Computed values

formula  symmetry  case  functional  result
CsPbSb  C2/m  -  r2SCAN meta-GGA  formation energy per atom -0.47 eV per atom
MgNb₂Be₂Ge₂  Immm  -  DFT (PBEsol)  rigidity modulus 70 GPa; Young modulus 178 GPa
LaAlWO₆  P312  temperature: 300  Boltzmann equation in PET-MAD, on a structure that the potential relaxed and DFT didn't  relative coherence contribution to the lattice thermal conductivity at 300 K (BTE, machine-learned potential) 10.76 %; τ_4ph⁻¹/τ_tot⁻¹ for heat-carrying phonons at T = 300 K (machine-learned potential, Boltzmann equation) 4.4 %; phonon mean-free-path at a normalised accumulated thermal conductivity of 0.5 at 300 K (Peierls–Boltzmann equation, ML interatomic potential) 8.0 nm; MLIP lattice thermal conductivity in the a direction at 300 K from the phonon BTE 3.06 W m⁻¹ K⁻¹; lattice thermal conductivity along the b axis at 300 K from the Boltzmann transport equation with a machine-learning potential 3.06 W m⁻¹ K⁻¹; κL,c(300 K) from MLIP + phonon BTE 3.24 W m⁻¹ K⁻¹
GaAlTeO₆  P3̄1c  -  HSE06 hybrid DFT  mean atomic volume 9.9 Å^3/atom
BaAg  Cmcm  -  r²SCAN+rVV10  net spin moment 0.00 Bohr magnetons per atom
lithium metaborate  R3̄c  -  HSE06, on the structure from r²SCAN  ε∞ (HSE06) 2.55
Sr₈Ni₇H₂₄  Pm3̄m  -  DFT (PBEsol)  rigidity modulus 45 GPa; Young modulus 113 GPa
MoBe₂C₂  P3̄m1  -  r2SCAN meta-GGA  ωp,mid/ωp,max (principal values) 1; α_sol (flat surface) 46 %; visible light transmittance of a film 10 nm thick 40 %; negative of the ratio of the real to the imaginary part of the permittivity at 633 nm 0.14; reflectance (633 nm) 52 %; reflectance difference between polarizations at 633 nm 26 points